Calculations on orthorhombic Sr5Ti4CrO15 (Cmmm) with PBE+U yield a largest spin moment on one atom of 2.370 μB. Calculations on TiCuAl2 (Imm2) with DFT-PBE yield a density of 4.537 g/cm³, a mean distance to the nearest neighbour of 2.664 Å, a lattice constant a of 2.742 Å, a lattice constant b of 8.873 Å, a lattice constant c of 4.975 Å and a mean distance from the Ti site to its 12 nearest neighbours of 2.793 Å. With DFT-r2SCAN, we obtain for monoclinic ordered PdNiSi0.5Ge1.5 (Pm) (-1.5% uniaxial strain along [100]) a volume of 14 Å³/atom. With DFT-PBEsol, we obtain for monoclinic SnWO5 (Pm) a calculated band gap of 0.6 eV. Calculations on rhombohedral PbCdSeTe (R3m) with DFT-PBEsol yield a calculated smallest direct gap of 0.966 eV. Calculations on monoclinic AuInCl4 (C2/m) (at 1 GPa) with PBE+D3(BJ) yield a longest distance from Au to its first shell of neighbours of 2.677 Å. With DFT (LDA), we obtain for monoclinic ordered GaP0.875As0.125 (Cm) a calculated band gap of 1.4 eV. With DFT-PBE, we obtain for B3 aluminum antimonide (-2% uniaxial strain along [111]) (remark: doubtful) a static dielectric constant of 13. Experiment gives unstrained AlSb (zincblende, F-43m) a static permittivity of 11.